| crystal | symmetry | case | functional | calculated band-gap energy [eV] |
|---|---|---|---|---|
| Nb5Cu | Cmmm | on the lattice of V5Cu | rev-vdW-DF2 | 0.00 |
| tetragonal LiAg2SbS4 | No. 82 | - | DFT-r2SCAN | 1.16 |